Computed values

compound; case; functional; distance between the hydrogen solute and its closest copper neighbor [Å]; Bader charge of solute H [e]; H solute Voronoi volume [Å^3]
H at the Σ7 (111) twist grain boundary in fcc Cu; most stable site, one solute atom per 1.16 nm²; r2SCAN; 1.85; -0.28; 6.9